Simulation summary

The (11-20) face of rhombohedral Pb3Cd2S3Te2 in R3m (film thickness 8.4 Å) was studied in GGA-PBEsol, where its ⟨dNN⟩ equals 2.692 Å, its film thickness t from the outermost nuclear positions equals 8.064 Å and its minimum atomic pair distance r_min equals 2.497 Å.